| Compound | Space group | Theory | Formation energy [eV atom⁻¹] |
|---|---|---|---|
| Au3Zn | P-6m2 | r2SCAN meta-GGA | -0.09 |